BaPbZr2O6 in Pmm2, -1.5% biaxial strain in the (001) plane by DFT-LDA => longest distance from O to its first shell of neighbours 2.232 Å, strain normal to the (001) plane 1.367 %
ordered Sn0.5Ge0.25Si0.25O2 in Pm, monoclinic, (001) biaxial strain, ε = -0.75% by GGA-PBEsol => longest distance from O to its first shell of neighbours 2.275 Å, strain normal to the (001) plane 0.878 %
CaCdS2O8 in Amm2, orthorhombic, +1.2% uniaxial deformation along [100] by GGA-PBEsol => longest distance from O to its first shell of neighbours 1.494 Å, mean transverse strain -0.239 %
GeSi2O6 in C222, orthorhombic, (001) biaxial strain, ε = +1.5% by GGA-PBEsol => longest distance from O to its first shell of neighbours 1.734 Å, strain normal to the (001) plane -1.893 %
TaOTe in Pmn21, orthorhombic, under an applied pressure of 5 GPa by GGA-PBEsol => longest distance from O to its first shell of neighbours 2.037 Å, change in volume -3.729 %
LuSc5Ta2O14 in C2, monoclinic, (001) biaxial strain, ε = +1.2% by GGA-PBEsol => longest distance from O to its first shell of neighbours 2.308 Å, strain normal to the (001) plane -0.874 %
ordered Ta1.5Nb0.5O5 in Pm, monoclinic, +1% uniaxial deformation along [001] by GGA-PBE => longest distance from O to its first shell of neighbours 2.231 Å, mean transverse strain -0.290 %
CrVO4-type PVO4 in Cmcm, orthorhombic, (001) biaxial strain, ε = -1.5% by r²SCAN => longest distance from O to its first shell of neighbours 1.554 Å, strain normal to the (001) plane 1.364 %
SnMgO2, sheet, -1% biaxial strain in its plane by r²SCAN (remark: doubtful) => longest distance from O to its first shell of neighbours 2.816 Å
PbPdCo2O4 in P2/m, monoclinic, -0.75% uniaxial deformation along [010] by GGA-PBEsol => longest distance from O to its first shell of neighbours 2.178 Å, mean transverse strain 0.194 %
sinoite (disilicon dinitride oxide), under an applied pressure of 10 GPa by GGA-PBEsol => longest distance from O to its first shell of neighbours 1.625 Å, change in volume -9.095 %
WNbO4 in Cmmm, orthorhombic by GGA-PBEsol => longest distance from O to its first shell of neighbours 2.068 Å